Computed values

When N_O near the a-Al2O3/bixbyite In2O3(001) interface (in the bixbyite In2O3 region, d = 7.2 Å from interface 1) is calculated with TASK (remark: one site in one model; includes a wider rearrangement of the stack; the same calculation in HSE06 missed its lab check), the +3/+2 transition level above the VBM of bixbyite In2O3 is 0.39 eV.